Computed values

DFT-r2SCAN run on cubic yttrium oxide [Ia-3], pair made of N replacing O and an O vacancy, charge +1 (remark: such values missed their lab check) finished: defect-induced change in the 1s binding energy of one oxygen atom 4.3 Å from the center of the defect (initial-state model, relative to the perfect crystal) = 0.12 eV, defect-induced change in the 1s binding energy of one oxygen atom 4.4 Å from the center of the defect (initial-state model, relative to the perfect crystal) = 0.15 eV, defect-induced change in the 1s binding energy of one oxygen atom 5.1 Å from the center of the defect (initial-state model, relative to the perfect crystal) = 0.58 eV, defect-induced change in the 1s binding energy of one oxygen atom 5.2 Å from the center of the defect (initial-state model, relative to the perfect crystal) = 0.50 eV, defect-induced change in the 1s binding energy of one oxygen atom 5.9 Å from the center of the defect (initial-state model, relative to the perfect crystal) = 0.52 eV
r2SCAN ΔSCF on r2SCAN+rVV10 geometries run on bare RuAl(110), surface Ru atom (bonded to 6 Al and 4 Ru, and to N of the adsorbate; 0.2 Å above the adsorbate-free surface's top heavy atom) beside intact adsorbed tBuNH2, coverage 1.00 per nm² (remark: its lab check passed, but had no case like this) finished: Ru 3d5/2 CLS relative to the substrate component = 0.20 eV, initial-state term of ΔEB(Ru 3d5/2) relative to the substrate line = 0.32 eV, final-state component of the Ru 3d5/2 CLS (referenced to the substrate line) = -0.12 eV